Computed values

| compound | symmetry | case | method | remark | result |
|---|---|---|---|---|---|
| nickel monoaluminide (NiAl) | Pm3̄m, #221 | freestanding [110]-oriented nanowire, 0.61 nm in diameter,, 10 atoms per unit cell, composition Al₅Ni₅ | RPBE on rescaled r²SCAN geometries | functionals differ widely on its moments; its moments gain little, and may vanish with more k-points | largest atomic magnetic moment 0.00 μB |
| ruthenium aluminide (RuAl) | Pm3̄m, #221 | freestanding [110]-oriented nanowire, 0.57 nm in diameter,, 8 atoms per unit cell, composition Al₄Ru₄ | RPBE on rescaled r²SCAN geometries | functionals differ widely on its moments; its moments gain little, and may vanish with more k-points | largest atomic magnetic moment 0.27 μB; lowest atomic magnetic moment (negative if opposed to the largest) -0.01 μB; net sum of the atomic magnetic moments (per 8-atom cell) 0.74 μB |
| cobalt (Co) | Fm3̄m, #225 | free-standing (111) slab, 1.8 nm thick,, thickness of 9 atomic planes | DFT (PBEsol) | a lower magnetic state may have been missed | largest atomic magnetic moment 1.70 μB; lowest atomic magnetic moment (negative if opposed to the largest) 1.60 μB; net sum of the atomic magnetic moments (per 9-atom cell) 14.70 μB |
| tantalum phosphide (TaP) | I4₁md, #109 | free-standing (100) slab, 1.16 nm thick,, thickness of 7 atomic planes | PBEsol on rescaled r²SCAN geometries | - | largest atomic magnetic moment 0.13 μB; lowest atomic magnetic moment (negative if opposed to the largest) -0.01 μB; net sum of the atomic magnetic moments (per 28-atom cell) 0.32 μB |
| nickel disilicide (NiSi₂) | Fm3̄m, #225 | free-standing (111) slab, 0.62 nm thick,, slab of 6 atomic layers cleaved to leave Si 0.78 Å above the underlying Ni plane on each face, upper face carrying an ordered array of 8 H adatoms per nm² | DFT (r2SCAN) | magnetic here, unlike the bulk, perhaps spuriously | largest atomic magnetic moment 0.14 μB; lowest atomic magnetic moment (negative if opposed to the largest) 0.00 μB; net sum of the atomic magnetic moments (per 7-atom cell) 0.28 μB |
| ruthenium (Ru) | P6₃/mmc, #194 | free-standing (112̄0) slab, 0.95 nm thick,, thickness of 7 atomic planes | RPBE on rescaled r²SCAN geometries | functionals differ widely on its moments | largest atomic magnetic moment 0.51 μB; lowest atomic magnetic moment (negative if opposed to the largest) 0.01 μB; net sum of the atomic magnetic moments (per 14-atom cell) 2.18 μB |
| Nb | Im-3m | free-standing 0.99 nm diameter [111] nanowire, 12 atoms per repeat | PBEsol on rescaled r²SCAN geometries | the relaxation wasn't fully converged; functionals differ widely on its moments | largest atomic magnetic moment 0.00 μB |
| iridium (Ir) | Fm3̄m, #225 | free-standing (111) slab, 0.67 nm thick,, 3 layers of atoms, upper face decorated with ordered oxygen adatoms at an areal density of 7.8 nm⁻² | PBEsol on rescaled r²SCAN geometries | functionals differ widely on its moments | largest atomic magnetic moment 0.00 μB |
| W | Im-3m | free-standing 0.48 nm thick (100) film, 3 atomic layers | RPBE on rescaled r²SCAN geometries | functionals differ widely on its moments | largest atomic magnetic moment 0.60 μB; lowest atomic magnetic moment (negative if opposed to the largest) -0.08 μB; net sum of the atomic magnetic moments (per 3-atom cell) 1.12 μB |
| cobalt monosilicide (CoSi) | P2₁3, #198 | free-standing (111) slab, 1.27 nm thick,, 20 atomic planes, top and bottom surfaces differ, upper one terminated by Co and cut 0.71 Å above the nearest underlying Si plane | DFT (r2SCAN) | magnetic here, unlike the bulk, perhaps spuriously; functionals differ widely on its moments | largest atomic magnetic moment 0.85 μB; lowest atomic magnetic moment (negative if opposed to the largest) -0.53 μB; net sum of the atomic magnetic moments (per 40-atom cell) 6.42 μB |
| Rh | Fm-3m | free-standing 0.56 nm diameter [111] nanowire, 12 atoms per repeat | RPBE on rescaled r²SCAN geometries | a lower magnetic state may have been missed | largest atomic magnetic moment 1.33 μB; lowest atomic magnetic moment (negative if opposed to the largest) 1.15 μB; net sum of the atomic magnetic moments (per 12-atom cell) 15.07 μB |
| NbAs | I41md | free-standing 1.18 nm thick (001) film, 8 atomic layers, unlike faces with the top one Nb-terminated | PBEsol on rescaled r²SCAN geometries | - | largest atomic magnetic moment 0.82 μB; lowest atomic magnetic moment (negative if opposed to the largest) -0.02 μB; net sum of the atomic magnetic moments (per 8-atom cell) 0.86 μB |
| WC | P-6m2 | free-standing 0.61 nm diameter [0001] nanowire, 8 atoms per repeat, as W4C4 | PBEsol on rescaled r²SCAN geometries | partly reconstructed from the ideal cut; functionals differ widely on its moments | largest atomic magnetic moment 0.09 μB; lowest atomic magnetic moment (negative if opposed to the largest) -0.07 μB; net sum of the atomic magnetic moments (per 8-atom cell) 0.16 μB |
| germanium (Ge) | Fd3̄m, #227 | cleavage fracture along a (111) sheet of H_i defects, 7.16 H atoms/nm² (1 per primitive in-plane cell), charge-neutral supercell, cleaved between atomic layers 2.46 Å apart | DFT (r2SCAN) | the electronic state may change as the cut opens; the guests' form in the crystal is probably only metastable | largest atomic magnetic moment (at a rigid opening of 0.65 Å) 0.20 μB; largest atomic magnetic moment (at a rigid opening of 0.9 Å) 0.23 μB; largest atomic magnetic moment (at a rigid opening of 1.4 Å) 0.26 μB; largest atomic magnetic moment (at a rigid opening of 2.2 Å) 0.28 μB; largest atomic magnetic moment (rigidly separated, far apart) 0.28 μB |
| aluminum (Al) | Fm3̄m, #225 | cleavage along a (111) plane doped with V at Al sites, 3.63 V atoms/nm² (1 per 4 primitive surface cells), charge-neutral supercell, cleaved between atomic layers 2.30 Å apart | DFT (r2SCAN) | - | largest atomic magnetic moment (at a rigid opening of 2.2 Å) 1.91 μB; largest atomic magnetic moment (rigidly separated, far apart) 1.91 μB |
| tantalum (Ta) | Im3̄m, #229 | free-standing (111) slab, 1.15 nm thick,, thickness of 12 atomic planes | PBEsol on rescaled r²SCAN geometries | functionals differ widely on its moments | largest atomic magnetic moment 0.00 μB |
| Os | P63/mmc | free-standing 3.09 nm thick (10-10) film, 26 atomic layers, both faces Os-terminated and cut 0.79 Å above the next layer | DFT (r2SCAN) | magnetic here, unlike the bulk, perhaps spuriously; functionals differ widely on its moments | largest atomic magnetic moment 0.36 μB; lowest atomic magnetic moment (negative if opposed to the largest) -0.06 μB; net sum of the atomic magnetic moments (per 26-atom cell) 0.62 μB |
| tantalum nitride (TaN) | P6̄m2, #187 | free-standing (0001) slab, 1.88 nm thick,, atomic layers: 13, termination: Ta on both faces | PBEsol on rescaled r²SCAN geometries | functionals differ widely on its moments | largest atomic magnetic moment 0.00 μB |
| silicon (Si) | Fd3̄m, #227 | cleavage along a (111) plane doped with Pb at Si sites, 1.95 Pb atoms/nm² (1 per 4 primitive surface cells), charge-neutral supercell, cleaved between atomic layers 2.36 Å apart | DFT (r2SCAN) | - | largest atomic magnetic moment (at a rigid opening of 1.4 Å) 0.10 μB; largest atomic magnetic moment (at a rigid opening of 2.2 Å) 0.24 μB; largest atomic magnetic moment (rigidly separated, far apart) 0.26 μB |
| niobium phosphide (NbP) | I4₁md, #109 | freestanding [100]-oriented nanowire, 0.99 nm in diameter,, 16 atoms per unit cell, composition Nb₈P₈ | PBEsol on rescaled r²SCAN geometries | - | largest atomic magnetic moment 0.40 μB; lowest atomic magnetic moment (negative if opposed to the largest) -0.04 μB; net sum of the atomic magnetic moments (per 16-atom cell) 0.47 μB |
| TiN | Fm-3m | free-standing 0.79 nm diameter [111] nanowire, 38 atoms per repeat, as Ti19N19 | DFT (r2SCAN) | magnetic here, unlike the bulk, perhaps spuriously | largest atomic magnetic moment 0.42 μB; lowest atomic magnetic moment (negative if opposed to the largest) -0.02 μB; net sum of the atomic magnetic moments (per 38-atom cell) 4.00 μB |
| Mo | Im-3m | free-standing 0.6 nm diameter [110] nanowire, 8 atoms per repeat | RPBE on rescaled r²SCAN geometries | functionals differ widely on its moments | largest atomic magnetic moment 0.06 μB; lowest atomic magnetic moment (negative if opposed to the largest) -0.05 μB; net sum of the atomic magnetic moments (per 8-atom cell) 0.02 μB |
| cobalt aluminide (CoAl) | Pm3̄m, #221 | free-standing (100) slab, 1.84 nm thick,, atomic layers: 13, termination: Al on both faces | RPBE on rescaled PBEsol geometries | - | largest atomic magnetic moment 0.62 μB; lowest atomic magnetic moment (negative if opposed to the largest) -0.01 μB; net sum of the atomic magnetic moments (per 13-atom cell) 1.74 μB |
| dimolybdenum nitride (Mo₂N) | I4₁/amd, #141 | freestanding [100]-oriented nanowire, 0.57 nm in diameter,, 9 atoms per unit cell, composition Mo₆N₃ | DFT (r2SCAN) | partly reconstructed from the ideal cut; magnetic here, unlike the bulk, perhaps spuriously | largest atomic magnetic moment 0.30 μB; lowest atomic magnetic moment (negative if opposed to the largest) -0.11 μB; net sum of the atomic magnetic moments (per 9-atom cell) 0.54 μB |
| niobium disilicide (NbSi₂) | P6₂22, #180 | free-standing (0001) slab, 0.22 nm thick,, 1 monolayer | DFT (r2SCAN) | magnetic here, unlike the bulk, perhaps spuriously; another spin state competes | largest atomic magnetic moment 1.24 μB; lowest atomic magnetic moment (negative if opposed to the largest) -0.02 μB; net sum of the atomic magnetic moments (per 3-atom cell) 1.20 μB |
| TiAl | P4/mmm | free-standing 0.85 nm diameter [100] nanowire, indices of the four-atom cell, 14 atoms per repeat, as Al7Ti7 | RPBE on rescaled r²SCAN geometries | another spin state competes | largest atomic magnetic moment 1.30 μB; lowest atomic magnetic moment (negative if opposed to the largest) -0.20 μB; net sum of the atomic magnetic moments (per 14-atom cell) 4.79 μB |
| tantalum arsenide (TaAs) | I4₁md, #109 | free-standing (112) slab, 1.12 nm thick,, asymmetric slab of 10 atomic layers, Ta-terminated top surface | PBEsol on rescaled r²SCAN geometries | functionals differ widely on its moments | largest atomic magnetic moment 0.00 μB |
| IrAl | Pm-3m | free-standing 0.59 nm diameter [100] nanowire, 6 atoms per repeat, as Al3Ir3 | RPBE on rescaled r²SCAN geometries | functionals differ widely on its moments; its moments gain little, and may vanish with more k-points | largest atomic magnetic moment 0.26 μB; lowest atomic magnetic moment (negative if opposed to the largest) -0.01 μB; net sum of the atomic magnetic moments (per 6-atom cell) 0.56 μB |
| tungsten disilicide (WSi₂) | I4/mmm, #139 | freestanding [110]-oriented nanowire, 1.26 nm in diameter,, 42 atoms per unit cell, composition W₁₄Si₂₈ | PBEsol on rescaled r²SCAN geometries | functionals differ widely on its moments; its moments gain little, and may vanish with more k-points | largest atomic magnetic moment 0.00 μB |
| Pd2Si | P-62m | free-standing 0.47 nm diameter [2-1-10] nanowire, 8 atoms per repeat, as Pd5Si3 | PBEsol on rescaled r²SCAN geometries | partly reconstructed from the ideal cut; functionals differ widely on its moments; another spin state competes | largest atomic magnetic moment 0.00 μB |
| cobalt disilicide (CoSi₂) | Fm3̄m, #225 | freestanding [110]-oriented nanowire, 1.32 nm in diameter,, 41 atoms per unit cell, composition Co₁₄Si₂₇ | RPBE on rescaled r²SCAN geometries | functionals differ widely on its moments; its moments gain little, and may vanish with more k-points | largest atomic magnetic moment 0.05 μB; lowest atomic magnetic moment (negative if opposed to the largest) 0.00 μB; net sum of the atomic magnetic moments (per 41-atom cell) 0.15 μB |